Calculated properties

According to HSE12s, AuPb (space group P21/m) has a calculated band gap of 0.00 eV.
According to DFT-LDA, AgCuZn4 (space group P4/mmm, no. 123) has a formation energy of 0.11 eV per atom.
According to PET-OMat-S (machine-learned potential), CsKBrI (space group R3m) (+1% uniaxial strain along [0001]) has an energy relative to the unstrained cell of 0.162 meV/atom and a uniaxial stress, positive in tension of 0.106 GPa.
At the GGA-PBEsol level, LaAuSi (space group P63/mmc) shows a bulk modulus of 97 GPa.
At the GGA-PBEsol level, SiO2 (space group Cc, no. 9) (+1.6% equibiaxial strain in (010)) shows an energy relative to the unstrained cell of 1.768 meV/atom and a mean in-plane stress, positive in tension of 1.177 GPa.
According to r2SCAN meta-GGA, Zr2CuAl2 (space group P4/mbm, no. 127) has a density of states within about 0.2 eV of the Fermi level of 0.438 states/eV per atom.
At the HSE06 hybrid DFT level, Fe6MnPdB4 (space group Amm2, no. 38) shows a magnetic moment of 1.62 μB per atom.
At the HSEsol level, CuPS (space group Pmn21, no. 31) shows a density of states within about 0.2 eV of the Fermi level of 0.228 states/eV per atom.